DFT results

W2SnS5Te (Cm) was studied in MS-PBEl (remark: doubtful: it includes the strain energy of another functional's geometry), where its formation energy equals -0.29 eV/atom.